First-principles data

compound & space group & case & method & remark & surface energy [J/m²] \\
\hline
SrCuInSe$_3$ (010) & P2$_1$/m, #11 & film 10.1 angstroms in thickness & DFT (LDA) & doubtful: it includes the strain energy of another functional's geometry & 0.62 \\
PdPtGe & I-4m2 & (100) surface, 9.9 Å film & rVV10 & doubtful: it includes the strain energy of another functional's geometry & 1.29 \\